r²SCAN gives Bi2Fe2Mo2O13 (space group P312) (remark: the magnetic order is undecided) a net spin moment of 0.11 Bohr magnetons per atom.